Simulation summary

Within harmonic transition-state theory on optB88-vdW//rev-vdW-DF2, the reaction Hf(N(CH3)2)4* + H* → Hf(N(CH3)2)3* + HN(CH3)2* on Si-terminated HfSi(210) (axes b < c < a) (remark: the same calculation in rev-vdW-DF2 missed its lab check on barriers; the saddle is only one stage's, and another may be higher; DFT didn't follow the whole path) is found to have a log10 of the forward reaction rate per site in s⁻¹ at unit coverages and 200 °C of 1.7, a log10 of the forward reaction rate per site in s⁻¹ at unit coverages and 300 °C of 3.7, a log10 of the forward reaction rate per site in s⁻¹ at unit coverages and 400 °C of 5.1 and a log10 of the reverse rate coefficient in s⁻¹ per surface site at 300 °C, for unit coverages of the reacting species of -4.4.
The reaction Si3H8(g) + H* → Si2H5* + SiH4(g) (exchange with a surface group; the molecule's Si atom gives one of its own H atoms to the leaving group, and takes the surface's) at a surface Ge atom on H-covered Ge(001)-2×1 (2.56 nm² cell) was studied in ωB97M-V//r²SCAN+rVV10 with a CCSD(T) cluster correction (remark: not checked against measurements), where its activation energy with respect to the adsorbed reactant equals 2.03 eV, its apparent barrier referenced to separated reactants equals 1.42 eV, its Ea,rev (from adsorbed products) equals 2.30 eV and its Ea,overall incl. desorption (largest energy increase from any state to a later one) equals 2.03 eV.